Computed values

We ran r2SCAN+rVV10 on F-43m InSb(110) on Pnma GeS(001) and found that its work of separation W_sep is 0.29 J/m^2, its shortest interatomic distance across the interface is 2.68 Å and its interfacial dipole energy is -0.01 eV.
When C49-TiSi2 on Si(001), with segregated C is calculated with r²SCAN, the interfacial energy is 1.77 J/m^2.
When the tetragonal ZnGeAs2 (100)/cubic Si (100) heterojunction, lattice match 2 is calculated with r2SCAN+rVV10 with HSE06 band edges (remark: this method missed its lab check), the band offset VBM(film) − VBM(substrate) is 0.38 eV and the band offset CBM(film) − CBM(substrate) is 0.29 eV.
We ran r2SCAN+rVV10 on P42/mmc PtS(110) on Fd-3m ZnFe2O4(111) and found that its work of separation W_sep is 1.23 J/m^2, its shortest interatomic distance across the interface is 2.06 Å and its interfacial dipole energy is 0.33 eV.
When Er3Si5 in contact with Si (001), with In segregated at the interface is calculated with r²SCAN, the interfacial energy is 0.96 J/m^2.
We ran r2SCAN with HSE06 band edges on IrSb/amorphous HfO2 (remark: a learned potential made the glass; doubtful) and found that its hole injection barrier is 3.094 eV.
When the tetragonal CuAlS2 (101)/α-SrTa2O6 (100) heterojunction is calculated with r2SCAN+rVV10 with HSE06 band edges, the band offset VBM(film) − VBM(substrate) is 3.64 eV and the band offset CBM(film) − CBM(substrate) is 1.98 eV.
When In0.625Ga0.375P/GaAs0.875P0.125 on GaAs(001) is calculated with HSE06 + spin-orbit coupling, the band offset CBM(second layer) − CBM(first layer) is 0.025 eV, the band offset VBM(first layer) − VBM(second layer) is -0.370 eV, the calculated band gap Eg of the first layer is 1.745 eV and the calculated band gap Eg of the second layer is 1.401 eV.
When Fm-3m HfC(100) on P4/nmm WO3(001) is calculated with r2SCAN+rVV10 (remark: this method failed a lab check: work of separation), the work of separation W_sep is 0.87 J/m^2.
We ran r2SCAN+rVV10 on tetragonal BaO2 (001) on a cubic Cs2PbCl6 (100) substrate and found that its work of separation W_sep is 0.21 J/m^2, its shortest interatomic distance across the interface is 3.10 Å and its interfacial dipole energy is 0.04 eV.
We ran r2SCAN with hybrid band edges on an amorphous Mg0.7P0.3O1.45/4H-SiC stack (remark: a learned potential made the glass) and found that its band offset VBM(semiconductor) − VBM(insulator) is 2.89 eV.
We ran a dielectric-dependent hybrid + spin-orbit coupling on β-Al0.75Ga1.25O3/β-Al0.25Ga1.75O3 on β-Ga2O3(−201) and found that its band offset CBM(second layer) − CBM(first layer) is -0.402 eV, its calculated band gap Eg of the first layer is 5.731 eV and its calculated band gap Eg of the second layer is 5.247 eV.
When crystalline Hf3AlN4/amorphous Al2O3, with 7 O/nm² at the interface is calculated with r2SCAN with HSE06 band edges (remark: a learned potential made the glass; doubtful), the hole injection barrier is 4.279 eV.
We ran r2SCAN+rVV10 on P213 CoSi(110) on I-42d ZnSnSb2(110) and found that its shortest interatomic distance across the interface is 2.48 Å and its interfacial dipole energy is 0.51 eV.
We ran r²SCAN on largely disordered BaRe/amorphous HfO2 (remark: a learned potential made the glass; this method failed its lab check) and found that its WF_eff is 3.197 eV.
When largely disordered AuCd/amorphous HfO2, with 2 O/nm² at the interface is calculated with r2SCAN with HSE06 band edges (remark: a learned potential made the glass; doubtful), the hole injection barrier is 3.303 eV.
When largely disordered CrHf/amorphous ZrO2, with 4.5 O/nm² at the interface is calculated with r2SCAN with HSE06 band edges (remark: a learned potential made the glass; doubtful), the hole injection barrier is 4.255 eV.
When Al(111) on Pt2Si(100) (ThH2 structure) is calculated with r2SCAN+rVV10 (remark: this method failed its lab check), the work of separation W_sep is 2.93 J/m^2, the work of adhesion Wad (at most 2γ_metal) is 2.06 J/m^2 and the Young's contact angle is 0 °.
We ran r2SCAN+rVV10 on cubic TaC (100) on a trigonal BaMg2P2 (0001) substrate (remark: this method failed a lab check: work of separation) and found that its work of separation W_sep is 0.95 J/m^2.
When an amorphous AlN0.14O1.29/GaN stack is calculated with dielectric-dependent PBE0 (remark: a learned potential made the glass), the calculated Eg (insulator) is 6.481 eV.
When an amorphous Al0.8La0.2O1.29N0.14/GaN stack is calculated with r2SCAN with hybrid band edges (remark: a learned potential made the glass), the band offset VBM(semiconductor) − VBM(insulator) is 0.722 eV.
We ran r2SCAN with HSE06 band edges on largely disordered Sr3Ta/amorphous HfO2 (remark: a learned potential made the glass; doubtful) and found that its hole injection barrier is 4.625 eV.
We ran r²SCAN on TiB in contact with SiGe (110) and found that its interfacial energy is 1.33 J/m^2.
When YGa on O-terminated diamond(111) is calculated with r2SCAN with HSE06 band edges (remark: this method failed its lab check), the electron injection barrier is 3.94 eV and the hole injection barrier is 1.36 eV.